DFT results

| Crystal | System | Functional | Remark | Quadrupole coupling C_Q of ¹⁷O [MHz] |
|---|---|---|---|---|
| a-InGaZnO4 at a low density of 5.53 g/cm³ | O atom (bonded to 2 Ga and 1 Zn; 2.72 Å from the defect) at an O vacancy (charge 0; the missing O was bonded to 1 In, 2 Ga and 1 Zn; nearest metals Ga at 1.7 Å, Zn at 1.8 Å, In at 2.4 Å, Ga at 2.5 Å and Ga at 3.4 Å) | LAK on r2SCAN geometries | such values missed their lab check; a learned potential made the glass | 5.43 |